Calculated properties

Calculations on LiTa₃B₈ (P6/mmm) with r²SCAN yield a density of states at the Fermi level of 0.21 per eV per atom.
With r²SCAN, we obtain for CrMn₄Co₁₀Ga₅ (R3̄m) a density of states at the Fermi level of 0.50 per eV per atom.
With r²SCAN, we obtain for Sc₃Ni₂ (P3̄m1) a density of states at the Fermi level of 0.51 per eV per atom.
Calculations on AgAu₆Sn (Amm2) with r²SCAN yield a density of states at the Fermi level of 0.31 per eV per atom.